crystal	system	method	remark	energy barrier for polarization reversal [meV per formula unit]	E$_{reversed}$ − E$_{initial}$ (dopants fixed in place) [meV per formula unit]	switched charge density along c divided by two (P$_{s}$) [μC cm⁻²]
wurtzite AlN with silicon substituted on 6.25% of cation sites and a compensating cation-vacancy concentration of 2.08% of cation sites	uniform switching path through layered-hexagonal, (0001) film, ε$_{biax}$ = -2%, one quasirandom Al$_{44}$Si$_{3}$N$_{48}$ cell	LDA	not checked against measurements	532.8	-0.2	148.0